First-principles data

CH₃-capped (101) facet of SiO₂ in the α-cristobalite phase with 4.9 Si–CH₃ bonds per nm², O atom (in N2O; bonded to N, and to Si of the surface) of reacted N2O (turned into CH3N2O (with CH3 from the slab, on Si)), coverage 0.61 × 10¹⁴ cm⁻²
functional: PBEsol ΔSCF on r2SCAN+rVV10 geometries
remark: its lab check passed, but had no case like this; other products may be lower
O 1s BE (vs. E_vac of the adsorbate-free surface, one-point calibration to experiment): 537.01 eV
O 1s CLS relative to the substrate component: 0.22 eV